Simulation summary

compound & space group & case & method & remark & result \\
\hline
InGaZnO$_{4}$:Al (R3m) at a doping concentration of 4.9×10²⁰ cm⁻³ (4% of Zn replaced) & - & crystal with Ga and Zn in separate layers, periodic array of neutral dopants, at the undoped r2SCAN lattice, no spin-orbit coupling & TASK on r2SCAN geometries & not checked against measurements & E$_{F}$ − E$_{C}$ 0.712 eV \\
gas-phase ion-pair formation e⁻ + dmae → (CH3)2NCH2CH2⁺ (rearranged) + O⁻ + e⁻ & - & parent molecule: 2-dimethylaminoethoxyl radical & ωB97M-V//ωB97X-D3(BJ) & not checked against measurements & thermochemical threshold E$_{th}$(0 K) 7.24 eV \\
gaseous MoF(NH2)⁻ & - & anion of: amidofluoromolybdenum & ωB97M-V//ωB97X-D3(BJ) & a ground state's spin is unsure & multiplicity of the most stable spin state 4 \\
amorphous Al$_{2}$O$_{3}$ with a surface OH density of 7.2 nm⁻² & - & Al atom (bonded to O and 2 C, and to O of the surface) of intact adsorbed AlMe2(OiPr), coverage 0.90 per nm² & r2SCAN ΔSCF on r2SCAN+rVV10 geometries & its lab check passed, but had no case like this; one small patch, and a learned potential made the glass; the surface is metastable, as it has a lower form; its calibration, in a metal, may not carry over; a bond of the surface opens & Al 2p3/2 core ionization energy (relative to the vacuum level of the surface with no adsorbate, calibrated using one experimental peak) 78.61 eV \\
a-Si$_{3}$N$_{4}$ with 4.3 NH$_{2}$/nm² and 4.3 NH/nm² & - & MoO2Cl2 adsorbed on a full inhibitor layer of phenol (bound by phenol → C6H5O* + H*; 1.7 per nm²), 1.16 nm² cell & HSE06-D3(BJ)//r2SCAN+rVV10 & not checked against measurements; one patch of a glass that a learned potential made; the slab has a lower form & non-dissociative adsorption energy (negative if bound) -1.54 eV \\
reactant complex (RC) for the addition reaction MoO$_{2}$Br$_{2}$ + NH$_{3}$ → Mo(NH$_{2}$O)(OH)Br$_{2}$ in the gas phase & - & singlet & ωB97M-V//ωB97X-D3(BJ) & not checked against measurements & 298 K enthalpy referenced to the isolated reactants -65.9 kJ mol⁻¹ \\
SiHI$_{3}$* → SiI$_{3}$* + H* on the Si-terminated TaSi$_{2}$(10$\bar{1}$2) surface & - & - & r2SCAN+rVV10//rev-vdW-DF2 & the same calculation in rev-vdW-DF2 missed its lab check & transition-state energy relative to the adsorbed reactant 0.17 eV; E$_{a}$,app (from the gas-phase reactant) -0.47 eV \\
anosovite-type Ta$_{3}$N$_{5}$ & - & fluorine interstitial defect (F$_{i}$) & DD-RSH-CAM & the guest may have taken a host atom's site & minimum F–Ta interatomic distance in charge state +3 2.14 Å; minimum F–Ta interatomic distance in charge state +1 2.14 Å \\
InGaZnO$_{4}$ (amorphous, low density, 5.24 g/cm³) & - & O atom (neighbours Ga at 1.82 Å (which has 4 O), In at 2.08 Å (4 O), In at 2.18 Å (6 O); 2.75 Å from the defect) at an O vacancy (charge +1; the missing O was bonded to 1 In, 1 Ga and 1 Zn; nearest metals In at 1.8 Å, Zn at 2.1 Å, Ga at 2.8 Å, In at 3.0 Å and Ga at 3.3 Å) & r2SCAN & a learned potential made the glass; this form is never the stable one in HSE06 & s-channel spin population in the atom's projector augmented-wave sphere 0.006 electrons; on-site p spin magnetisation within the PAW radius 0.059 electrons \\
reaction Co(iPr-dad)2(g) + SiH3N(CH3)2(g) → CoSi(s) + 2 CH3CH(CH3)NCCHNC(CH3)CH3(g) + CH3NCH2(g) + 4 H2(g) & - & iPr-dad: 1,4-diisopropyl-1,4-diazabutadiene & optB88-vdW//rev-vdW-DF2 & this method missed its lab check, putting depositions too far uphill & ΔE$_{elec}$ of reaction 4.13 eV; ΔG$_{rxn}$ (200 °C, each gas at 1 bar) -0.19 eV; ΔG$_{rxn}$ (300 °C, each gas at 1 bar) -0.94 eV; ΔG$_{rxn}$ (400 °C, each gas at 1 bar) -1.69 eV \\
reaction TiBr$_{4}$* + SiCl$_{3}$* → TiBr$_{3}$* + SiBrCl$_{3}$* on the Si-terminated C54-TiSi$_{2}$(111) surface & - & - & rev-vdW-DF2 & this method puts whole depositions too far uphill & energy change of the surface reaction, each species adsorbed on its own 0.68 eV \\
Ge DB (Ge_2Si back-bonded) near SiO$_{2}$/relaxed Si$_{0.25}$Ge$_{0.75}$(001) & - & 0.5 Å into the Si0.25Ge0.75 from interface 2 & r2SCAN & one site in one model; the same calculation in HSE06 failed its lab check on Si and SiC & spacing of the (q/q−1) and (q+1/q) charge transition levels, U_eff = ε(q/q−1) − ε(q+1/q), at q = 0 0.52 eV \\
interstitial H in amorphous Ga2O3 & - & 180-atom sample no. 5 & r2SCAN + transition-state theory & a learned potential made the glass; not checked against measurements & H/D isotope effect on diffusivity (D$_{H}$/D$_{D}$) at 100 °C 1.8; H/D isotope effect on diffusivity (D$_{H}$/D$_{D}$) at 200 °C 1.5; H/D isotope effect on diffusivity (D$_{H}$/D$_{D}$) at 300 °C 1.5; H/D isotope effect on diffusivity (D$_{H}$/D$_{D}$) at 400 °C 1.4 \\
amorphous In-Zn oxide (In:Zn = 1:1) & - & Zn atom (neighbours O at 1.92, 1.97, 2.00 and 2.18 Å; H at 1.72 Å; nearest metal Zn at 2.95 Å; 1.72 Å from the defect) at interstitial H (charge 0; as H on metal; nearest metals Zn at 1.7 Å, Zn at 1.8 Å, In at 2.4 Å, Zn at 3.2 Å and In at 3.3 Å) & r2SCAN & a learned potential made the glass; the structure isn't a minimum in HSE06; this form is never the stable one in HSE06 & s-channel spin population in the atom's projector augmented-wave sphere -0.008 electrons; on-site p spin magnetisation within the PAW radius 0.002 electrons; d-projected spin population within the atomic PAW sphere 0.075 electrons \\
bare Mo(110) slab & - & tricarbonyl(cycloheptatriene)molybdenum adsorbed on a full inhibitor layer of butylphosphonic acid (bound by BuPO3H2 → PC4H10O3* + ½ H2; 5.9 per nm²), less one molecule per cell,, 1.54 nm² cell, gas at 10 Pa & transition-state theory on r2SCAN+rVV10 & not checked against measurements; the reference layer relaxed to a lower form; with estimated vibrations & log10 of the equilibrium fractional coverage by the intact molecule at 250 °C, ignoring reactions -9.3 \\
Ruddlesden-Popper Sr3Ti2O7 with 2 Zr for Ti in 2 formula units & - & lowest arrangement found, stress-free, space group P21/m & HSE06 on r2SCAN+rVV10 geometries & not checked against measurements; its symmetry isn't settled & calculated E$_{g}$ 4.22 eV \\
α-cristobalite SiO$_{2}$(101) terminated by 4.9 non-geminal single silanol groups per nm² & - & reaction O-HfCl3* + OH → O-HfCl2(OH)* + Cl (ligand's substitution by a radical; following O-H* + HfCl4 → O-HfCl3* + HCl; the grafted Hf is bonded to one O and one OH of the surface), 1.63 nm² cell & r2SCAN+rVV10 & - & ΔE$_{ZPE}$ of the overall reaction, from separated reactants to separated products 0.10 eV \\
3C-SiC & F$\bar{4}$3m & germanium atom occupying a carbon lattice site (Ge$_{C}$) & DD-RSH-CAM & - & lowest charge state that is stable 0.00 e \\
Cu(111) (clean surface) & - & C atom (in C3H9GeO3; bonded to 3 H and O; one of 3 alike) of reacted Ge(OMe)4 (split into C3H9GeO3 (on Cu) and CH3O (on Cu)), coverage 1.14 per nm² & PBEsol ΔSCF on r2SCAN+rVV10 geometries & its lab check passed, but had no case like this; other products may be lower; the hole is probably overscreened in this small cell; a charge-transfer final state, so the main line may lie higher & C 1s binding energy (referenced to the Fermi level, calibrated to one measured line) 286.36 eV \\
N on O's site in amorphous In-Ga-Zn oxide (In:Ga:Zn = 1:2:1) & - & at an O site originally bonded to Ga at 1.82 Å, Ga at 1.87 Å, In at 2.08 Å, Fermi level at the conduction band minimum, against ½N2 and ½O2 & HSE06 & a learned potential made the glass; not checked against measurements, and a related check on crystals missed; one site in one model & energy required to form the defect in charge state +1 6.22 eV; energy required to form the defect in charge state -1 3.96 eV \\
bare W(110) slab & - & Mo(CO)6 adsorbed on a full inhibitor layer of butylphosphonic acid (bound by BuPO3H2 → PC4H10O3* + ½ H2; 5.4 per nm²), 1.48 nm² cell & r2SCAN+rVV10 & - & smallest separation between an O atom of the molecule and an H atom of an inhibitor 2.56 Å; z-position of the precursor Mo relative to the top heavy atom of the undisturbed layer 2.1 Å; adsorbate net charge from Bader analysis -0.16 e \\
hydroxylated m-ZrO$_{2}$($\bar{1}$11), bridging OH coverage 4.5 nm⁻² & - & MoO2Br2 adsorbed, 1.33 nm² cell & transition-state theory on rev-vdW-DF2//r2SCAN+rVV10 & not checked against measurements; includes a rearrangement of the surface; the adsorbed molecule has a nearly broken bond & Arrhenius desorption activation energy of the intact molecule at 250 °C 2.09 eV; log10 of the first-order rate constant for molecular desorption in s⁻¹ at 150 °C -6.8; log10 of the first-order rate constant for molecular desorption in s⁻¹ at 250 °C -2.0; log10 of the first-order rate constant for molecular desorption in s⁻¹ at 350 °C 1.2; log10 of the first-order rate constant for molecular desorption in s⁻¹ at 450 °C 3.5 \\
ScI$_{2}$* → ScI* + I* on Al/Sc-terminated Al$_{3}$Sc(111) & - & - & optB88-vdW//rev-vdW-DF2 & the same calculation in rev-vdW-DF2 missed its lab check & transition-state energy relative to the adsorbed reactant 0.83 eV \\
TaMoN & P4/nmm & - & PBEsol & not checked against measurements; the lattice has imaginary phonons at 295 K in one or more functionals & G/A (ballistic) across (001) 0.241 ×10¹⁵ S/m²; G/A (ballistic) across (100) 0.768 ×10¹⁵ S/m²; G/A (ballistic) across (110) 0.674 ×10¹⁵ S/m²; G/A (ballistic) across (101) 0.717 ×10¹⁵ S/m²; G/A (ballistic) across (111) 0.656 ×10¹⁵ S/m²; orientation-averaged ballistic conductance per unit area 0.594 ×10¹⁵ S/m² \\
amorphous MoO$_{3}$ with 4.1 OH/nm² (model of the native oxide on Mo) & - & MoOCl4 adsorbed, 1.46 nm² cell & r2SCAN+rVV10 & one patch of a glass that a learned potential made & shortest Mo–O distance between the molecule and the surface (Mo in the molecule, O in the surface) 2.36 Å; shortest Cl–H distance between the molecule and the surface (Cl in the molecule, H in the surface) 2.20 Å; adsorption-induced elongation of the molecule's longest-stretched Mo-Cl bond 5 %; adsorbate net charge from Bader analysis 0.04 e \\
gas-phase insertion pathway from MoF$_{5}$ + SiCl$_{2}$ to Mo(SiCl$_{2}$F)F$_{4}$ & - & - & collision theory for hard spheres 5 Å across & not checked against measurements; no saddle was found, and the real rate may be far lower; may be far slower at low pressure & decadic logarithm of an upper limit on the reaction rate constant in cm³ per molecule per second at 100 °C in the high-pressure limit -9.6; decadic logarithm of an upper limit on the reaction rate constant in cm³ per molecule per second at 200 °C in the high-pressure limit -9.5; decadic logarithm of an upper limit on the reaction rate constant in cm³ per molecule per second at 300 °C in the high-pressure limit -9.5; decadic logarithm of an upper limit on the reaction rate constant in cm³ per molecule per second at 400 °C in the high-pressure limit -9.4 \\
the gas-phase dissociative ionization e⁻ + Ir(acac)(C2H4) → Ir(acac) + C2H4⁺ + 2 e⁻ & - & acac: acetylacetonato & ωB97M-V//ωB97X-D3(BJ) & not checked against measurements & thermochemical threshold E$_{th}$(0 K) 12.70 eV \\
free-standing ML h-BN containing the C_B–H adatom complex & - & - & r2SCAN+rVV10 & the carrier is lower when delocalised; the same atoms are lower as another defect; one charge is never the lowest in HSE06 (negative U); the conduction band edge is a weakly bound state; such values missed their lab check & (+2/+1) defect level below the bottom of the conduction band 6.18 eV \\
reaction Ir(C2H4)2Cp(g) + 5/2 CH3CH(CH3)OH(g) → Ir(s) + 5/2 CH3C(CH3)O(g) + 9/2 C2H4(g) & - & - & ωB97M(2) with measured sublimation enthalpies & the same calculation in ωB97M-V missed its lab check & reaction enthalpy ΔH at T = 298 K 2.39 eV \\
ω-WB$_{2}$ & - & - & optB88-vdW//rev-vdW-DF2 & not checked against measurements & E$_{f}$ -0.30 eV per atom \\
cubic Ru & Fm$\bar{3}$m & cleavage on the (111) plane & r2SCAN & this method missed its lab check; leaves out plastic flow and lattice trapping & ideally brittle (Griffith) mode I toughness, minimised over crack front orientation 1.65 MPa m^0.5; highest mode-I Griffith critical stress intensity K$_{G}$ among all crack-front directions 1.67 MPa m^0.5 \\
gas-phase dissociative ionization e⁻ + Si(CH2tBu)Cl3 → Si(CH2tBu)Cl2⁺ + Cl + 2 e⁻ & - & - & r2SCAN-D4//ωB97X-D3(BJ) & not checked against measurements & thermochemical threshold E$_{th}$(0 K) 11.55 eV \\